Simulation summary

When Sr on Hf's site next to interstitial H in monoclinic HfO2 (P21/c) (net spin 1 μB at charge +2 and 0 μB at charge +1, in a metastable form at charge +1) is calculated with HSE06 (remark: from an extrapolated curve; such values missed their lab check), the energy released on relaxing charge state +2 from the equilibrium geometry of charge state +1 to its own is 1.15 eV and the Huang–Rhys factor in charge state +2, starting from the geometry of charge state +1 is 39.